| formula | system | method | remark | result |
|---|---|---|---|---|
| Hf0.5Zr0.5O2 (Pca2₁) doped with Ge at 6.25% of the cation sublattice | (111) film, -1% epitaxial strain, one Hf15Zr15Ge2O64 SQS supercell | r2SCAN+rVV10 | not checked against measurements | lattice constant a 5.261 Å; lattice constant b 4.993 Å; lattice constant c 5.030 Å |
| the gas-phase reaction TiBr(OMe)3 → TiBr(OMe)2 + OMe | - | r2SCAN-D4//PBE0-D3(BJ) | not checked against measurements | bond dissociation enthalpy at 298 K 395.9 kJ/mol |